compound, system, functional, remark, final kinetic energy of the scattered He atom [eV], ratio of outgoing to incoming kinetic energy for scattered helium [%], "θ_f (scattered He, from normal) [degrees]", scattering angle θ of reflected helium (from the direction of incidence) [degrees]
reconstructed bare β-Si3N4(0001), "one impact of a neutral 25 eV He atom, incident along the normal, on a line that passes 1.78 Å from N 0.8 Å below the top and 0.46 Å from Si 1.9 Å below the top, slab at 0 K", r2SCAN molecular dynamics, "not checked against measurements; the pseudopotentials make the closest collision's repulsion too low; one trajectory, not a mean", 16.52, 66.1, 53, 127